{"formula": "F-terminated Si(100)-(2×1) (one F per dimer atom)", "case": "one impact of a neutral 15 eV Ar atom, incident along the normal, aimed at a point 0.1 Å from the highest atom, which is F, on a line that passes 0.11 Å from F 1.5 Å above the top and 0.60 Å from Si at the top, slab at 0 K, depths below the host's highest atom, negative above it", "xc": "r²SCAN molecular dynamics", "remark": "the total energy wasn't well conserved; one trajectory, not a mean", "slab KE at t = 441.6 fs [eV]": 3.53, "slab KE at t = 525.6 fs [eV]": 3.37}
{"formula": "HfO2(-111) (monoclinic, clean surface)", "case": "one impact of a neutral 25 eV H atom, normal incidence, impact parameters 0.80 Å to O (1.2 Å deep) and 1.59 Å to Hf (1.2 Å deep), slab at 0 K, depth measured from the topmost host atom, positive inward", "xc": "r²SCAN molecular dynamics", "remark": "one trajectory, not a mean", "slab KE at t = 5.7 fs [eV]": 0.08, "slab KE at t = 6.7 fs [eV]": 0.10, "slab KE at t = 13.3 fs [eV]": 0.10, "slab KE at t = 16 fs [eV]": 0.40, "slab KE at t = 19.3 fs [eV]": 0.89, "slab KE at t = 25 fs [eV]": 0.61}
{"formula": "rearranged NH2/NH-functionalized a-Si3N4 surface", "case": "one impact of a neutral 35 eV Ar atom, incident along the normal, aimed at a point 0.1 Å from the middle of the widest gap between the top atoms, on a line that passes 1.87 Å from H 2.1 Å below the top and 0.54 Å from N 3.1 Å below the top, slab at 0 K, depths below the host's highest atom, negative above it", "xc": "r²SCAN molecular dynamics", "remark": "the total energy wasn't well conserved; one trajectory, not a mean; a learned potential made the glass", "slab KE at t = 1 fs [eV]": 0.00, "slab KE at t = 6 fs [eV]": 0.00, "slab KE at t = 11 fs [eV]": 0.01, "slab KE at t = 16.1 fs [eV]": 0.30, "slab KE at t = 22 fs [eV]": 5.38, "slab KE at t = 31.1 fs [eV]": 15.08}
{"formula": "graphite(0001) surface", "case": "one impact of a neutral 42 eV Ar atom, 0° off-normal, 0 K slab, initial line of flight 0.08 and 1.36 Å from two C atoms of the top layer, depth z positive into the slab from the outermost host atom", "xc": "r²SCAN molecular dynamics", "remark": "one trajectory, not a mean", "slab KE at t = 0.9 fs [eV]": 0.00, "slab KE at t = 5.5 fs [eV]": 0.00, "slab KE at t = 10.1 fs [eV]": 0.04, "slab KE at t = 15 fs [eV]": 0.96, "slab KE at t = 19.8 fs [eV]": 7.66, "slab KE at t = 22.3 fs [eV]": 14.43}
{"formula": "bare W(110)", "case": "one impact of a neutral 15 eV Ar atom, incident along the normal, aimed at a point 0.1 Å from the highest W atom, on a line that passes 0.10 Å from W at the top and 1.48 Å from W 2.1 Å below the top, slab at 0 K, depths below the host's highest atom, negative above it", "xc": "r²SCAN molecular dynamics", "remark": "one trajectory, not a mean", "slab KE at t = 1.3 fs [eV]": 0.00, "slab KE at t = 8.9 fs [eV]": 0.00, "slab KE at t = 16.6 fs [eV]": 0.00, "slab KE at t = 24.3 fs [eV]": 0.00, "slab KE at t = 34.8 fs [eV]": 0.87, "slab KE at t = 36.4 fs [eV]": 1.67}
{"formula": "uncovered Pt(111) substrate", "case": "one impact of a neutral 6.8 eV Xe atom, 45° off-normal incidence, aimed along a line 1.30 Å from one top-layer Pt atom and 0.93 Å from another, substrate temperature 0 K, depths relative to the highest substrate atom, negative above it", "xc": "r²SCAN molecular dynamics", "remark": "one trajectory, not a mean", "slab KE at t = 128.1 fs [eV]": 0.88, "slab KE at t = 134.1 fs [eV]": 1.31, "slab KE at t = 193.7 fs [eV]": 1.41, "slab KE at t = 250 fs [eV]": 1.04, "slab KE at t = 305.7 fs [eV]": 1.14, "slab KE at t = 361.9 fs [eV]": 1.68}
{"formula": "monolayer of MoS2", "case": "one impact of a neutral 15 eV Ar atom, incident along the normal, on a line that passes 1.44 Å from S at the top and 1.89 Å from S at the top, slab at 0 K, depths below the host's highest atom, negative above it", "xc": "r²SCAN molecular dynamics", "remark": "one trajectory, not a mean", "slab KE at t = 1.3 fs [eV]": 0.00, "slab KE at t = 8.9 fs [eV]": 0.00, "slab KE at t = 16.6 fs [eV]": 0.01, "slab KE at t = 24.8 fs [eV]": 0.28, "slab KE at t = 32.7 fs [eV]": 1.55, "slab KE at t = 38 fs [eV]": 2.52}
{"formula": "clean Si0.5Ge0.5(100) with the p(2×2) buckled-dimer reconstruction", "case": "one impact of a neutral 25 eV Ar atom, incident along the normal, aimed at a point 0.1 Å from the highest atom, which is Ge, on a line that passes 0.09 Å from Ge at the top and 1.84 Å from Ge 1.7 Å below the top, slab at 0 K, depths below the host's highest atom, negative above it", "xc": "r²SCAN molecular dynamics", "remark": "one trajectory, not a mean", "slab KE at t = 1.2 fs [eV]": 0.00, "slab KE at t = 7.1 fs [eV]": 0.00, "slab KE at t = 13.1 fs [eV]": 0.00, "slab KE at t = 19.2 fs [eV]": 0.11, "slab KE at t = 26.6 fs [eV]": 5.36, "slab KE at t = 31.3 fs [eV]": 16.47}
{"formula": "amorphous SiO2 surface with a free OH density of 1.4 nm⁻²", "case": "one impact of a neutral 25 eV Ar atom, incident along the normal, aimed at a point 0.1 Å from the middle of the widest gap between the top atoms, on a line that passes 0.78 Å from O 3.4 Å below the top and 1.48 Å from Si 3.7 Å below the top, slab at 0 K, depths below the host's highest atom, negative above it", "xc": "r²SCAN molecular dynamics", "remark": "the total energy wasn't well conserved; one trajectory, not a mean; a learned potential made the glass", "slab KE at t = 299.3 fs [eV]": 8.19}
{"formula": "uncovered Cu(111) substrate", "case": "one impact of a neutral 25 eV Ar atom, 0° off-normal, 0 K slab, initial line of flight 1.39 and 1.43 Å from two Cu atoms of the top layer, depth z positive into the slab from the outermost host atom", "xc": "r²SCAN molecular dynamics", "remark": "one trajectory, not a mean", "slab KE at t = 235.1 fs [eV]": 5.21}